Task: estimate the AM05 result for Li$_2$AlGaSSe$_3$ in P1, #1 (remark: doubtful: it includes the strain energy of another functional's geometry).
Answer: formation energy -1.03 eV atom⁻¹

Q: What does HSE06 give for Ba$_2$MnMoO$_6$ in P4/mmm, #123 (remark: doubtful)?
A: The spin polarization near E$_F$ is 37.34 %.